{"compound": "amorphous SiO2 with 4.1 OH/nm²", "system": "band of the Si-O stretch of OH bonded to Hf and Si (one mode per cell) at the reacting site after the step O-H* + O-Hf(OH)3* → (O)2Hf(OH)2* + H2O (earlier: HfCl4 binds at O-H and loses Cl as HCl, then H2O replaces the grafted group's Cl with OH, releasing HCl (three times)), in-plane cell area of 1.5 nm²", "method": "r2SCAN+rVV10", "remark": "one small patch, and a learned potential made the glass; the product may have lower forms", "mean length of the stretching bonds [Å]": 1.661, "Cartesian force constant between the bond's two atoms (along the bond) [eV/Å²]": 20.5}